monoclinic C5FeSe5 (space group C2/c); LDA+U; atomic volume 21 Å³/atom
Fe6CoPt2Ni (space group P4mm); DFT (PBEsol); atomic volume 12 Å³/atom
rhombohedral SrPdF6 (space group R-3); DFT (r2SCAN); atomic volume 15 Å³/atom
rhombohedral CaSn2Bi2 (space group R-3m), -1% biaxial strain in the (10-10) plane; hybrid DFT (HSE06); atomic volume 32 Å³/atom